| crystal | space group | system | method | calculated Eg^dir [eV] |
|---|---|---|---|---|
| C4H4O2 | P-1 | at 1 GPa | LDA | 3.803 |
| monoclinic Cd2As3I | C2/c, no. 15 | - | HSE06@PBE | 1.728 |